Compound, Space group, Case, Functional, Remark, Result
the second intermediate in the aqueous oxidation of the Ge-H bond of GeF3-H by peracetic acid, -, "3 further explicit waters, etchant at 1 mol/L, multistep oxidation; at this point: adduct", B3LYP-D4/C-PCM, -, length of the Ge–H bond to the leaving group 1.530 Å
wurtzite GaN with B on 20.8% of the cation sites, -, "stress-free, one quasi-random Ga38B10N48 cell", PBEsol, not checked against measurements, longitudinal wave velocity along the c axis at constant electric displacement 8.07 km/s
reactant complex of the gas-phase oxidative addition Ru(tmm)(CO)2 + Si2H6 → Ru(SiH3)2(tmm)(CO)2, -, singlet; tmm: trimethylenemethane, PBE0-D3(BJ)//ωB97X-D3(BJ), not checked against measurements, enthalpy at 298 K with respect to the infinitely separated reactants -121.3 kJ/mol
indium gallium zinc oxide (ZnInGaO4), "R3m, #160", Sb_{In} center, r2SCAN, -, Bader charge on Sb for defect charge state q = +2 3.02 e
trinickel silicide (Ni3Si), "Pm-3m, #221", -, RPBE, not checked against measurements, "resistivity–mean free path product, constant-λ approximation 27.4 ×10⁻¹⁶ Ω m²"
the gas-phase dissociative ionization e⁻ + AlH2(NHtBu) → AlH2 + NHtBu⁺ (rearranged) + 2 e⁻, -, -, PBE0-D3(BJ)//ωB97X-D3(BJ), not checked against measurements, thermochemical threshold Eth(0 K) 9.10 eV
reactant complex of the gas-phase abstraction Ir(MeCp)(cod) + OH → Ir(cyclo[CH2CH2CHCHCH2CHCHCH])(MeCp) + H2O, -, "doublet; cod: 1,5-cyclooctadiene", ωB97X-D3(BJ), -, d(C–H) for the bond broken by the reaction 1.10 Å; MBO(C–H) for the bond broken during the reaction 0.94; O-H bond distance (bond that forms during the reaction) 2.99 Å; Mayer bond order (MBO) of the O–H bond created during the reaction 0.00
Mo, Im-3m, "free-standing 0.67 nm thick (110) film, 3 atomic layers, with 7.1 F atoms/nm² adsorbed in an ordered layer on the top face, 300 K, current along [1-1-1]", PBEsol on rescaled r2SCAN geometries, not checked against measurements, ballistic Landauer conductance per unit width at μ − EF = -0.2 eV 10.9 G₀/nm; ballistic Landauer conductance per unit width at μ − EF = -0.1 eV 9.20 G₀/nm; ballistic Landauer conductance per unit width at μ − EF = +0.1 eV 9.38 G₀/nm; ballistic Landauer conductance per unit width at μ − EF = +0.2 eV 10.8 G₀/nm